Calculated properties

Compound & Symmetry & Method & Magnetization M [Bohr magnetons per atom] \\
\hline
TiS$_2$ (titanium(IV) sulfide) & #72 & r2SCAN+rVV10 & 0.00 \\
PbF$_2$ (lead difluoride) & #225 & HSE06 & 0.00 \\
Pd$_4$Se & #114 & PBE & 0.00 \\
ThLu$_2$SrO$_6$ & #164 & r2SCAN & 0.00 \\
PtCs$_2$As$_2$ & #63 & HSEsol & 0.00 \\
beta1-InMg$_3$ & - & r2SCAN & 0.00 \\
C2H3N2Br2 & P-1 & r2SCAN+D4 & 0.00 \\
BaNiC2 & P4/nmm & r2SCAN+rVV10 & 0.00 \\
SnSr$_2$ & #225 & PBE & 0.00 \\
RhBe4Ga & F-43m & PBE & 0.00 \\
AlAg$_3$ & #221 & r2SCAN & 0.00 \\
MnBa$_2$I$_2$F$_4$ & #139 & r2SCAN+rVV10 & 0.00 \\